hybrid DFT (HSE06) gives tetragonal ordered Mg₀.₅Cd₀.₅Se (space group P4̄m2) a calculated energy band gap of 2.49 eV.
Experimentally, AgInTe2 (I-42d) has a smallest direct gap of 1.12 eV (300 K, absorption). Experimentally, AgInTe2 (chalcopyrite, I-42d) has a density of 6.12 g/cm³ (X-ray). hybrid DFT (HSE06) gives AgInTe2 (space group I-42d) (no spin) a calculated min. direct gap of 0.99 eV and a density of 5.80 g cm⁻³.
DFT (r2SCAN) gives orthorhombic Ni₂O(PO₄) (space group Pnma) (remark: the magnetic order is undecided) a magnetic moment of 0.12 μB per atom.
r2SCAN+U ΔSCF, scaled to measurement predicts that double perovskite Cs₂LiLuCl₆ has an estimated E_abs (Ce³⁺, lowest 4f→5d) of 3.59 eV.
DFT (r2SCAN) gives Mn3GaN (space group Pm-3m) a K0 of 110 GPa.
DFT (r2SCAN) predicts that the (100) surface of cubic Ag₃TaS₄ (space group P4̄3m) (remark: may be polar) has a specific surface energy of 0.50 J/m².
DFT (LDA) gives the (103) surface of tetragonal CaRh₂Ge₂ (space group I4/mmm) a specific surface energy of 1.43 J/m².
DFT (r2SCAN) gives the (151) surface of orthorhombic Y₅Ge₆ (space group Cmmm) a WF of 3.68 eV.
the study of adsorption in HSE06+D4 (starting from r2SCAN+rVV10's structures) predicts that the (001) surface of tetragonal AuSn₅Se₄ (space group I4/mmm) has a ΔE_ads(CO) at the HSE06-D4 level of -0.18 eV.
r2SCAN+rVV10 predicts that hexagonal Sc₅Si₃ (space group P6₃/mcm) has an atomic volume of 19.5 Å^3/atom.
DFT (PBEsol) predicts that the (112̄0) surface of rhombohedral Ti₃N₂ (space group R3̄c) has a specific surface energy of 2.85 J/m².
r2SCAN+rVV10, against HSE06's band edges predicts that Cu on Hg's site in cinnabar (HgS) (space group P3221) has a donor level below the CBM of 1.88 eV, an acceptor ionisation energy (EA − EV) of 1.10 eV, a distance of the deepest charge transition level from the closer band edge of 1.10 eV, a photon energy ħω_max at the maximum of the defect emission band of 0.79 eV and a classical capture barrier of 0.50 eV.
the study of a defect (r2SCAN, against HSE06's band edges) gives the point defect Znᵢ in c-trizirconium tetranitride a ΔHf of the defect at EF = E_VBM + Eg/2 in its most favorable growth limit of 5.70 eV and an energy to form the interstitial from its elemental reservoir at a mid-gap Fermi level of 5.36 eV.
the study of a defect (r2SCAN, against HSE06's band edges) predicts that interstitial Na in Hf3GeO8 (space group I-42m) has a ΔHf of the defect at EF = E_VBM + Eg/2 in its most favorable growth limit of 3.30 eV and an energy to form the interstitial from its elemental reservoir at a mid-gap Fermi level of 1.54 eV.
r2SCAN+rVV10 predicts that the (001) surface of tetragonal ordered Mg₀.₅Hg₀.₅Se (space group P4̄m2) (remark: may be polar) has a specific surface energy of 1.43 J/m².
DFT (r2SCAN) gives rhombohedral CaGa (space group R3̄m) (remark: the magnetic order is undecided) a largest atomic magnetic moment of 0.01 Bohr magnetons, a net magnetization of 0.01 T and a spin polarization ratio at the Fermi energy (absolute value) of 17 %.